PBE predicts that TlYO3 [R32, No. 155] has a formation energy from the elements of -2.0 eV atom⁻¹.
PBEsol gives Al4In3P3As4 [R3m, No. 160] a formation energy from the elements of -0.3 eV atom⁻¹.
WC gives Cu2NiRh2 [Immm, No. 71] (remark: doubtful: it includes the strain energy of another functional's geometry) a formation energy from the elements of 0.1 eV atom⁻¹.
LDA gives Ga4PAsSb2 [I-4, No. 82] a formation energy from the elements of -0.2 eV atom⁻¹.
LDA predicts that VWC2 [Pmm2, No. 25] has a formation energy from the elements of -0.2 eV atom⁻¹.
PET-MAD-S 1.6+D3(BJ) (machine-learned potential) predicts that ScYN2 [Cm, No. 8] has a formation energy from the elements of -2.1 eV atom⁻¹.
PBE predicts that CsAuCuI3 [Ama2] has a formation energy from the elements of -0.7 eV atom⁻¹.
PET-OMat-S (machine-learned potential) predicts that In4Ba [I4/mmm, No. 139] has a formation energy from the elements of -0.4 eV atom⁻¹.
r2SCAN gives Pt4GeSi [Pmc21] (remark: doubtful: it includes the strain energy of another functional's geometry) a formation energy from the elements of -0.5 eV atom⁻¹.
SevenNet-l3i5 (machine-learned potential) predicts that TiHf3Se4Te4 [P3m1] (remark: doubtful: it includes the strain energy of another functional's geometry) has a formation energy from the elements of -1.0 eV atom⁻¹.
PBEsol gives thortveitite-type In2Si2O7 a formation energy from the elements of -2.3 eV atom⁻¹.
r2SCAN+rVV10 gives Re4S5Te3 [Pm] (remark: doubtful: it includes the strain energy of another functional's geometry) a formation energy from the elements of -0.2 eV atom⁻¹.